First-principles data

At the PET-OMat-S (machine-learned potential) level, tetragonal Zr$_{4}$WGe$_{3}$ [I4/mcm] shows an incompressibility of 141 GPa.
At the DFT-PBEsol level, the point defect V$_{\mathrm{N}}^{×}$ (site 1 of 3) in tetragonal Hf$_{3}$CN$_{2}$ [P4/mmm] (48-atom cell) shows an average DOS within approximately ±0.4 eV of the Fermi level of 0.256 states/eV per atom.
At the rSCAN level, the (100) orthorhombic SrS$_{3}$ surface [Aea2] (6.7 Å film) shows an electron affinity (EA) of 3.47 eV.
According to WC, a thin (001)-oriented layer of Fe$_{4}$Al$_{3}$ (about 10 Å thick ({100} on the underlying cubic axes)) has a net spin moment of 1.10 Bohr magnetons per atom.
According to DFT (LDA), the point defect Ga$_{\mathrm{i}}^{×}$ in monoclinic Mg$_{2}$GaGe [P2$_{1}$/m] (32-atom cell, from the pure elements) (remark: doubtful: it includes the strain energy of another functional's geometry) has a formation energy of 1.16 eV.
According to PET-OMat-S (machine-learned potential), rhombohedral Ca$_{2}$Mg$_{3}$Ga [R$\bar{3}$m] has a C44 of 13.03 GPa and a Voigt-Reuss-Hill Poisson ratio ν$_{VRH}$ of 0.293.
According to DFT-PBEsol, the (10$\bar{1}$0) hexagonal Sr$_{2}$Ag$_{3}$In$_{6}$ surface [P$\bar{6}$2m] (21.9 Å film) has a work function Φ of 3.46 eV.
According to DFT-PBEsol, the (001) monoclinic TaNi$_{6}$Cu$_{5}$ surface [P2/m] (18.4 Å film) has an average DOS within approximately ±0.2 eV of the Fermi level of 0.583 states/eV per atom.